* melt-quenched amorphous InGaZnO$_4$ (quench rate 270 K/ps), O atom (bonded to 2 In and 1 Ga at 1.82 to 2.18 Å), melt-quench model no. 1, without defects: r2SCAN (remark: such values missed their lab check; a learned potential made the glass) electric quadrupole coupling constant C_Q of the O-17 nucleus 5.88 MHz, electric field gradient asymmetry parameter 0.28